Computed values

compound & space group & system & functional & remark & result \\
\hline
tetragonal Sr₂HfNbO₆ & P4/mmm, no. 123 & - & MACE-MPA-0 (machine-learned potential) & - & V/N 14 Å³/atom \\
In3Al3N5Sb & P3m1 & - & r²SCAN & - & D(E) averaged from about 0.4 eV below to about 0.4 eV above EF 0.093 states/eV per atom \\
LiSbS & P21/m & - & LDA & - & shear modulus (VRH average) 21.57 GPa; Young's modulus (Voigt–Reuss–Hill average) 53.78 GPa; νH 0.247; longitudinal acoustic velocity (polycrystalline average) 3.995 km s⁻¹; shear sound speed (polycrystalline) 2.316 km s⁻¹; Debye characteristic temperature from elastic data 272.6 K \\
A15 Mo3Pt & Pm-3n & at 20 GPa & LAK & - & D(E) averaged from about 0.2 eV below to about 0.2 eV above EF 1.006 states/eV per atom \\
trigonal HfW₂O₈ (hafnium tungstate) & P3̄m1, no. 164 & -2% biaxial strain in the (0001) plane & HSE06+D3(BJ) & - & calculated minimum direct band gap 5.119 eV \\
tetragonal Sc₂MnIr₂NiAl₂ & P4̄m2, no. 115 & - & PET-OMat-S (machine-learned potential) & - & E_form -0.7 eV/atom \\
monoclinic GeS₂ (germanium(IV) sulfide) & P2₁/c, no. 14 & - & HSE06+D3 & - & avg. NN distance at the Ge site (4 neighbors) 2.219 Å \\
AgInS2 & P3m1 & on the lattice of AgInSe2 & GGA-PBEsol & without LO-TO splitting & top zone-centre optical mode 287 cm^-1 \\
monoclinic WTi₂VO₈ & P2/m, no. 10 & - & r²SCAN & - & a 4.642 Å; length of lattice vector b 2.943 Å; unit-cell edge length c 9.362 Å; density 5.954 g/cm^3; mean nearest-neighbour distance 1.915 Å; cell angle beta (conventional cell) 90.87 degrees \\
monoclinic Ca₂SnTe₅ & Cm, no. 8 & on the lattice of Ba2SnTe5 & AM05 & - & D(E) averaged from about 0.2 eV below to about 0.2 eV above EF 0.091 states/eV per atom \\
triclinic Cd₂Mn₂SSe₃ & P1, no. 1 & +1.2% uniaxial strain along [001] & GGA-PBEsol & - & net magnetization 0.0 μB/atom \\
tetragonal W₂RuNi & P4/mmm, no. 123 & - & PET-OMat-S (machine-learned potential) & without LO-TO splitting & top zone-centre optical mode 230 cm^-1 \\